First-principles data

Task: estimate the DFT (PBEsol) result for a neutral Ni interstitial in BaNbNiAs2 in I-4m2 (25-atom cell, from the pure elements).
Answer: E_form -0.26 eV

Task: estimate the PET-OMat-S (machine-learned potential) result for neutral B_i in Au5Cu3Sn8 in P-3m1 (48-atom cell, from the pure elements).
Answer: E_form 2.59 eV